{"formula": "clean Si(100) with a buckled-dimer p(2×2) reconstruction", "case": "reaction Sn(NMe2)4 → Sn(NMe2)3* + NMe2* (dissociative adsorption), 1.18 nm² supercell", "xc": "r2SCAN+rVV10", "newly formed Sn–Si bond distance in the final state [Å]": 2.64, "newly formed N–Si bond distance in the final state [Å]": 1.75}